Simulation summary

the gas-phase dissociative ionization e⁻ + SiMe2(NMe2) → SiMe2 + NMe2⁺ + 2 e⁻ by PBE0-D3(BJ)//ωB97X-D3(BJ) (remark: not checked against measurements; a ground state's spin is unsure; the ion is taken intact, though it has a lower isomer) -> thermochemical threshold at 0 K 11.65 eV